DFT results

[r2SCAN+rVV10] CaY3Te3I2 (space group P3m1): volume = 32.4 Å³ per atom
[DFT (r2SCAN)] ZnAlAsSe (space group R3m): volume = 22.8 Å³ per atom
[r2SCAN+rVV10] CsRb4Li4Mg6H7F14 (space group Cmmm): volume = 12.1 Å³ per atom
[DFT (r2SCAN)] GaAl(BO3)2 (space group R-3): volume = 8.2 Å³ per atom